Calculated properties

| Formula | Symmetry | Functional | Remark | Magnetization M [μ_B/atom] |
|---|---|---|---|---|
| Sr2TiMnO6 | Fm-3m, #225 | PBEsol | not the ground state | 0.30 |